Simulation summary

4H polytype of SiC (P6₃mc) in which selenium occupies 1.56% of the carbon sites (7.6×10²⁰ dopants per cm³), periodic array of neutral dopants, site beside 4 Si (hexagonal), at the undoped r2SCAN lattice, lowest competing form, site symmetry 3m by r²SCAN (remark: not checked against measurements) → energy relative to the preferred form with site symmetry m 0.21 eV, average Se nearest-neighbor distance 2.272 Å, smallest interatomic separation between Se and its nearest neighbors (NN) 2.253 Å, maximum nearest-neighbour distance of Se 2.278 Å, displacement of the Se atom from its ideal lattice site 0.04 Å
2H-MoTe2 (P63/mmc) with Br on 6.25% of the Te sites (1.6×10²¹ cm⁻³), bulk layered crystal, periodic array of neutral dopants, at the undoped r2SCAN+rVV10 lattice, a competing form, site symmetry 3m by r²SCAN+rVV10 (remark: not checked against measurements) → energy relative to the preferred form with site symmetry m 0.06 eV, average Br nearest-neighbor distance 2.656 Å, displacement of the Br atom from its ideal lattice site 0.11 Å